Calculated properties

According to BLYP, tetragonal chromium nitride CrN (space group I4/mmm, No. 139) has a density of states within about 0.4 eV of the Fermi energy of 0.546 states/eV per atom and a largest atomic spin magnetic moment of 2.128 Bohr magnetons. As measured, CrN (NaCl type) has an ordered moment of 2.4 μB (for Cr, low temperature, neutron diffraction).
At the PET-OMat-S (machine-learned potential) level, orthorhombic tantalum tungsten molybdenum silicide Ta₂WMoSi₈ (space group Cmm2, No. 35) shows a G_H of 141.4 GPa and a polycrystalline Young's modulus (Hill) of 340.3 GPa.